First-principles data

According to r²SCAN+U, Cs33O34Ti9 in No. 146 has a calculated direct band gap of 0.69 eV.